We ran LAK on r2SCAN geometries on a Zn atom (bonded to 5 O at 1.96 to 2.37 Å) in amorphous Ga-Zn oxide (Ga:Zn = 1:5) (defect-free, quenched sample 3) (remark: such values missed their lab check; a learned potential made the glass) and found that its ⁶⁷Zn quadrupolar coupling constant C_Q is -10.6 MHz.